DFT results

At the PBEsol level, a (11-20)-oriented surface of CdCuS2 (cadmium copper sulfide) (space group #156) (slab thickness = 5.7 Å) shows a D(E) averaged from about 0.2 eV below to about 0.2 eV above E_F of 0.825 states/eV per atom.
At the PBEsol level, TiVGe2Si2(100) surface (space group #5) (slab thickness = 8.3 Å) shows a D(E) averaged from about 0.2 eV below to about 0.2 eV above E_F of 0.651 states/eV per atom.
According to PBEsol, intermetallic Pt3Ag2 (space group #12) has a D(E) averaged from about 0.2 eV below to about 0.2 eV above E_F of 0.843 states/eV per atom, a Hill-averaged shear modulus G_H of 59.91 GPa, a modulus of elasticity (Hill average) of 163.8 GPa, a VRH Poisson's ratio of 0.367, a longitudinal sound velocity v_l (polycrystalline) of 4.087 km s⁻¹ and a transverse elastic wave velocity in the polycrystal of 1.871 km s⁻¹.
At the LDA level, the (110) surface of B2 TiRu (space group Pm-3m) (8.6 Å film) shows a D(E) averaged from about 0.2 eV below to about 0.2 eV above E_F of 0.733 states/eV per atom.
According to PBEsol, a (100)-oriented surface of RuNiSi4 (ruthenium nickel silicide) (space group #12) (slab thickness = 6.2 Å) has a D(E) averaged from about 0.2 eV below to about 0.2 eV above E_F of 0.451 states/eV per atom.
According to PBEsol, a (11-20)-oriented surface of WTiC2 (tungsten titanium carbide) (space group #187) (slab thickness = 3.6 Å) (remark: doubtful: the k-mesh, or the interpolation on it, may be too coarse) has a D(E) averaged from about 0.2 eV below to about 0.2 eV above E_F of 0.639 states/eV per atom.
At the PBEsol level, Ti2SiGe(100) surface (space group #12) (slab thickness = 11.1 Å) shows a D(E) averaged from about 0.2 eV below to about 0.2 eV above E_F of 0.606 states/eV per atom.
According to r2SCAN, TaNbC2 (tantalum niobium carbide) (space group #187) has a D(E) averaged from about 0.2 eV below to about 0.2 eV above E_F of 0.770 states/eV per atom and a ⟨v_F⟩ of 3.524 10⁵ m/s.
According to PBE, SnSi2CGe2 (space group #44) has a D(E) averaged from about 0.2 eV below to about 0.2 eV above E_F of 0.232 states/eV per atom.
According to vdW-DF-cx, a thin film exposing the (10-10) face of intermetallic TaW2 (film thickness ~8 Å, {211}-oriented with respect to the parent cubic axes) has a D(E) averaged from about 0.2 eV below to about 0.2 eV above E_F of 0.989 states/eV per atom.
At the PBE level, ZrTi2N3 (zirconium titanium nitride) (space group #71) shows a D(E) averaged from about 0.2 eV below to about 0.2 eV above E_F of 0.422 states/eV per atom.
At the PBE level, PdNiGeSi (space group #11) shows a D(E) averaged from about 0.2 eV below to about 0.2 eV above E_F of 0.366 states/eV per atom.
According to PBE+D3(BJ), a 2D sheet of niobium diselenide (space group #194) (2-layer-thick film) has a D(E) averaged from about 0.2 eV below to about 0.2 eV above E_F of 0.893 states/eV per atom.
At the r2SCAN level, a thin film exposing the (001) face of calcium monosilicide (approximately 10 Å thick, with Ba on the outermost Ca sites) (remark: doubtful) shows a D(E) averaged from about 0.2 eV below to about 0.2 eV above E_F of 0.302 states/eV per atom.
At the r2SCAN level, a (001) film of Mo (about 8 Å thick, with Ta for the outermost Mo) shows a D(E) averaged from about 0.2 eV below to about 0.2 eV above E_F of 1.078 states/eV per atom.
According to PBE+rVV10L, titanium monosilicide(010) surface (space group #65) (slab thickness = 8.3 Å) has a D(E) averaged from about 0.2 eV below to about 0.2 eV above E_F of 0.839 states/eV per atom.
According to LDA, a (0001)-oriented surface of TaSi (tantalum silicide) (space group #194) (slab thickness = 4.9 Å) (remark: doubtful) has a D(E) averaged from about 0.2 eV below to about 0.2 eV above E_F of 1.005 states/eV per atom.
According to PBE, B2 ScRu(110) surface (slab thickness = 6.7 Å) has a D(E) averaged from about 0.2 eV below to about 0.2 eV above E_F of 1.145 states/eV per atom.
At the PBE level, a (100)-oriented surface of ScAuGe (scandium gold germanide) (space group #129) (slab thickness = 9.5 Å) shows a D(E) averaged from about 0.2 eV below to about 0.2 eV above E_F of 0.388 states/eV per atom.
At the PBEsol level, the (10-10) surface of Mo3CP2 (space group R32) (4.7 Å film) shows a D(E) averaged from about 0.2 eV below to about 0.2 eV above E_F of 0.665 states/eV per atom.
At the PBEsol level, a (010)-oriented surface of InGaSb2 (indium gallium antimonide) (space group #8) (slab thickness = 8.6 Å) (remark: doubtful) shows a D(E) averaged from about 0.2 eV below to about 0.2 eV above E_F of 0.344 states/eV per atom.
At the PBE+D3 level, a 2D sheet of CuSnO2 (copper tin oxide) (space group #99) (2-layer-thick film) (remark: doubtful) shows a D(E) averaged from about 0.2 eV below to about 0.2 eV above E_F of 0.329 states/eV per atom.
According to LDA, intermetallic AgCuZn3(11-20) surface (space group #156) (slab thickness = 4.2 Å) (remark: doubtful) has a D(E) averaged from about 0.2 eV below to about 0.2 eV above E_F of 0.413 states/eV per atom.
According to PBE, the (100) surface of orthorhombic MnP (space group Pnma) (7.8 Å film) has a D(E) averaged from about 0.2 eV below to about 0.2 eV above E_F of 0.668 states/eV per atom, a DOS spin polarization near E_F of -14.39 % and a largest on-site spin moment of 2.426 Bohr magnetons.